Simulation summary

Within PBEsol, AlIn₂N₂As (No. 156) is found to have a c44 of 21.71 GPa, a ν (Hill average) of 0.366, an empirically estimated Vickers hardness of 4.504 GPa, a polycrystalline longitudinal elastic wave velocity vl of 4.960 km s⁻¹, a polycrystalline transverse sound velocity of 2.280 km s⁻¹ and a Debye temperature from elastic wave velocities of 295.5 K.